gaseous CoCl2(OH), name: dichloro(hydroxo)cobalt
functional: binary-encounter-Bethe (BEB) theory on Hartree-Fock orbitals with an ωB97M-V threshold
remark: not checked against measurements; Hartree-Fock's electronic state may differ from DFT's
peak total electron-impact ionization cross section: 10.0 Å²
electron energy at the peak of the ionization cross section: 80 eV

gaseous MoO2(OH)2, name: dihydroxodioxomolybdenum
functional: binary-encounter-Bethe (BEB) theory on Hartree-Fock orbitals with an ωB97M-V threshold
remark: not checked against measurements; Hartree-Fock's electronic state may differ from DFT's
peak total electron-impact ionization cross section: 9.39 Å²
electron energy at the peak of the ionization cross section: 101 eV

gaseous HfCl4(NCMe), name: (acetonitrile)tetrachlorohafnium
functional: binary-encounter-Bethe (BEB) theory on Hartree-Fock orbitals with an ωB97M-V threshold
remark: not checked against measurements; Hartree-Fock's electronic state may differ from DFT's
peak total electron-impact ionization cross section: 21.8 Å²
electron energy at the peak of the ionization cross section: 72 eV

gaseous AuBr3, name: gold tribromide
functional: binary-encounter-Bethe (BEB) theory on Hartree-Fock orbitals with an ωB97M-V threshold
remark: not checked against measurements; its ionization threshold is unsure; Hartree-Fock's electronic state may differ from DFT's
peak total electron-impact ionization cross section: 16.0 Å²
electron energy at the peak of the ionization cross section: 68 eV

gaseous Sb(vinyl)3, name: trivinylantimony
functional: binary-encounter-Bethe (BEB) theory on Hartree-Fock orbitals with an ωB97M-V threshold
remark: not checked against measurements
peak total electron-impact ionization cross section: 19.1 Å²
electron energy at the peak of the ionization cross section: 67 eV

gaseous Ru(CO)2(PMe3), name: dicarbonyl(trimethylphosphine)ruthenium
functional: binary-encounter-Bethe (BEB) theory on Hartree-Fock orbitals with an ωB97M-V threshold
remark: not checked against measurements; Hartree-Fock's electronic state may differ from DFT's
peak total electron-impact ionization cross section: 23.8 Å²
electron energy at the peak of the ionization cross section: 78 eV

gaseous MoCl(CO)2, name: dicarbonylchloromolybdenum
functional: binary-encounter-Bethe (BEB) theory on Hartree-Fock orbitals with an ωB97M-V threshold
remark: not checked against measurements; Hartree-Fock's electronic state may differ from DFT's; a ground state's spin is unsure
peak total electron-impact ionization cross section: 12.7 Å²
electron energy at the peak of the ionization cross section: 82 eV

gaseous AlCl2(SMe), name: dichloro(methanethiolato)aluminium
functional: binary-encounter-Bethe (BEB) theory on Hartree-Fock orbitals with an ωB97M-V threshold
remark: not checked against measurements
peak total electron-impact ionization cross section: 14.9 Å²
electron energy at the peak of the ionization cross section: 68 eV

gaseous MeNHNH2, name: methylhydrazine
functional: binary-encounter-Bethe (BEB) theory on Hartree-Fock orbitals with an ωB97M-V threshold
peak total electron-impact ionization cross section: 7.77 Å²

gaseous InCl(OH)2, name: chlorodihydroxoindium
functional: binary-encounter-Bethe (BEB) theory on Hartree-Fock orbitals with an ωB97M-V threshold
remark: not checked against measurements
peak total electron-impact ionization cross section: 9.88 Å²
electron energy at the peak of the ionization cross section: 88 eV

gaseous SeS2, name: selenium disulfide
functional: binary-encounter-Bethe (BEB) theory on Hartree-Fock orbitals with an ωB97M-V threshold
remark: not checked against measurements; its ionization threshold is unsure; spin-contaminated
peak total electron-impact ionization cross section: 10.9 Å²
electron energy at the peak of the ionization cross section: 60 eV

gaseous AlMe2(iBu), name: isobutyldimethylaluminium
functional: binary-encounter-Bethe (BEB) theory on Hartree-Fock orbitals with an ωB97M-V threshold
remark: not checked against measurements
peak total electron-impact ionization cross section: 19.9 Å²
electron energy at the peak of the ionization cross section: 71 eV